Calculated properties

We ran HISS on the (010) surface of SnGeSeTe (R3m) (10.4 Å film) and found that its E_vac − E_VBM is 4.82 eV.